r2SCAN predicts that intermetallic Ti8CoAu3 (P4/mmm, #123) has a net spin moment of 0.00 μ_B/atom.

r²SCAN+U predicts that Pu(SeO3)2 (P21/c) has a net spin moment of 0.44 μ_B/atom.